DFT results

We ran DD-RSH-CAM on a Na atom occupying a Ba lattice site in tetragonal BaTiO3 [P4mm] (remark: the perfect host is probably unstable at 0 K; this method missed its lab check) and found that its transition level above valence band (+1/-1) is 1.17 eV and its transition level below conduction band (+1/-1) is 3.18 eV. We ran DFT (r2SCAN) on polar orthorhombic (Pca21) ZrO2 with Al on 6.25% of the cation sites and Ta on 6.25% of the cation sites (0 GPa, Zr28Al2Ta2O64 quasirandom supercell, single configuration) and found that its mean static permittivity (at fixed strain) is 27.4, its static permittivity along the long axis a (at fixed strain) is 21.1, its static permittivity along b (at fixed strain) is 29.8 and its static permittivity along the polar axis c (at fixed strain) is 31.3. We ran PBE0-D3(BJ)/SMD//B3LYP-D4 on the aqueous cleavage of the Sn-O bond of Sn(OH)3-OGa(OH)2(H2O) (a cluster model of an oxide of In, Ga, Zn or Sn, such as IGZO or ITO) by HCl (1 M pre-complexed etchant, +3 explicit H2O, new metal-ligand bond forms first) (remark: this method missed its lab check; the metal has fewer neighbors than in many solids, so may react far more easily than its film; the metal may hold too few waters; ωB97M-V's barriers on metals are below measured ones; forms with a further bridge, which can be much lower, were left out) and found that its Gibbs energy barrier at 25 °C (largest rise from the reactants or any minimum reached first) is 43.5 kJ/mol and its log10 of the Eyring rate per bond in s⁻¹ (25 °C, 1 mol/L of preassociated etchant) is 5.2. We ran hybrid DFT (HSE06) on a Ta atom occupying a Hf lattice site in monoclinic HfO2 [P2_1/c] (charge 0, spin 1/2, about C1 symmetry, nucleus: O with 1 Ta at 2.15 Å and 3 Hf at 2.15 to 2.24 Å, 2.15 Å from the atom with the most spin) and found that its isotropic ¹⁷O hyperfine coupling a is 1.01 MHz, its axial ¹⁷O hyperfine coupling b (A∥ = a + 2b) is -3.83 MHz, its net spin on the atom (in its Voronoi cell) is 0.038 electrons and its net p spin on the atom (in its PAW sphere) is 0.007 electrons. When gaseous IrOBr⁻ (doublet, anion of: bromooxoiridium) is calculated with PBE0-D3(BJ)//ωB97X-D3(BJ) (remark: a ground state's spin is unsure), the electronic energy of the quartet relative to the doublet is 0.05 eV. When the CHCHCHCHC + O → CCHCHCHC + OH reaction with all species adsorbed on Ru(0001) is calculated with harmonic transition-state theory on optB88-vdW//rev-vdW-DF2 (remark: the same calculation in rev-vdW-DF2 missed its lab check on barriers), the log10 of the forward rate constant in s⁻¹ (200 °C, per site at unit coverages) is -0.9, the log10 of the forward rate constant in s⁻¹ (300 °C, per site at unit coverages) is 1.7, the log10 of the forward rate constant in s⁻¹ (400 °C, per site at unit coverages) is 3.4 and the log10 of the backward rate constant in s⁻¹ (300 °C, per site at unit coverages) is 3.8. When a vacant Si site in α-quartz SiO2 [P3_221] (-3 charge state, S = 1/2, symmetry close to C1) is calculated with PBEsol on HSE06 geometries (remark: HSE06, which gave the structure, may spread the hole too far), the net spin on all the O atoms is 0.98 electrons and the net spin on all the Si atoms is 0.02 electrons. When N on O's site in amorphous In-Ga-Zn oxide (In:Ga:Zn = 2:1:1) (at an O site originally bonded to In at 2.10 Å, In at 2.17 Å, In at 2.19 Å, In at 2.38 Å, Fermi level at the conduction band minimum, against ½N2 and ½O2) is calculated with DD-PBE0 (remark: a learned potential made the glass; not checked against measurements, and a related check on crystals missed; one site in one model; includes a lasting rearrangement of the glass), the formation energy (charge +1) is 6.05 eV. We ran optB88-vdW//rev-vdW-DF2 on the reaction CH2NH2* → CH2NH* + H* on Si-terminated TaSi2(10-12) (remark: the same calculation in rev-vdW-DF2 missed its lab check) and found that its activation barrier from the adsorbed reactant is 1.26 eV. We ran RPBE on Si on Nb's site in Nb [Im-3m] (remark: the same calculation in PBEsol missed its lab check) and found that its isotropic principal value of the elastic dipole (positive if it expands the crystal) is -6.0 eV. We ran HSE06-D3(BJ)//r²SCAN+rVV10 on the ligand transfer F* + Al(CH3)3 → CH3* + AlF(CH3)2, which hands CH3 to a top Al atom (originally bonded to 2 O and 2 F) on fluorinated alpha-Al2O3(0001), 10.2 F/nm² (simulation cell with a 1.37 nm² cross-section parallel to the surface) (remark: r2SCAN+rVV10 missed its lab check on barriers; a higher saddle may lie on the way; the saddle may be that of another motion; the starting site has a lower form) and found that its activation barrier (from the adsorbed state) is 0.19 eV, its transition-state energy (relative to the separated reactants) is -1.30 eV, its reverse barrier (from the adsorbed products) is 0.31 eV and its overall barrier (largest rise from any state to a later one, desorption included) is 1.13 eV. When gaseous TeH(vinyl) (name: hydrido(vinyl)tellurium) is calculated with binary-encounter-Bethe (BEB) theory on Hartree-Fock orbitals with an ωB97M-V threshold (remark: not checked against measurements), the electron-impact ionization rate coefficient (Maxwellian electrons, kT = 2 eV) is 7e-16 m³/s, the electron-impact ionization rate coefficient (Maxwellian electrons, kT = 3 eV) is 4.2e-15 m³/s, the electron-impact ionization rate coefficient (Maxwellian electrons, kT = 5 eV) is 2.1e-14 m³/s and the electron-impact ionization rate coefficient (Maxwellian electrons, kT = 10 eV) is 9e-14 m³/s. When an H atom (neighbours Ga at 1.55 Å (which has 3 O); nearest O at 2.55 and 2.68 Å) at interstitial H (charge -1; as H on metal; nearest metals Ga at 1.5 Å, In at 3.0 Å, In at 3.0 Å, Ga at 3.1 Å and Ga at 3.2 Å) in amorphous In-Ga-O with In:Ga = 1:2 is calculated with LAK on r²SCAN geometries (remark: such values missed their lab check, which had only other elements; a learned potential made the glass; usually not the lowest form at this charge), the quadrupole coupling C_Q of ²H is 0.085 MHz and the field-gradient asymmetry η is 0.03. We ran HSE06 on r²SCAN geometries on an In atom (bonded to 4 O and 1 H; to 5 O without the defect; 1.99 Å from the defect) at interstitial H (charge -1; as H on metal; nearest metals In at 1.9 Å, In at 2.0 Å, In at 2.7 Å, Zn at 2.9 Å and In at 3.2 Å) in amorphous multicomponent oxide with In, Ga and Zn cations in a mole ratio of 3:1:1 (remark: such values missed their lab check, which had only other elements; a learned potential made the glass; usually not the lowest form at this charge; includes a lasting rearrangement of the glass; the sign means little, as η is near 1) and found that its quadrupole coupling C_Q of ¹¹⁵In is -231 MHz. When the reaction 3 [AlH(CH3)2]2(g) + 1/2 [ScI3]2(g) → Al3Sc(s) + 3 AlI(g) + 3 H2(g) + 12 CH3(g) is calculated with ωB97M(2) with measured sublimation enthalpies and rev-vdW-DF2's formation energy of the solid (remark: the same calculation in ωB97M-V missed its lab check), the reaction enthalpy at 298 K is 27.53 eV. When a Fe interstitial defect in GeAsSe [Pnna] is calculated with r²SCAN+rVV10 (remark: this charge state isn't settled), the Bader charge of the Fe atom (defect charge +2) is 0.98 e, the Bader charge of the Fe atom (defect charge +1) is 0.73 e, the Bader charge of the Fe atom (defect charge 0) is 0.42 e, the Bader charge of the Fe atom (defect charge -1) is 0.30 e and the Bader charge of the Fe atom (defect charge -3) is 0.44 e.